[DFT-PBEsol] orthorhombic ZrSnGe2O8 (C222): transverse wave speed cT in a polycrystalline solid = 3.234 km/s, Debye temperature ΘD from the average sound velocity = 468.4 K
[MACE-MPA-0 (machine-learned potential)] orthorhombic La3Rh3SnSb2 (Amm2): transverse wave speed cT in a polycrystalline solid = 1.982 km/s, Debye temperature ΘD from the average sound velocity = 231.9 K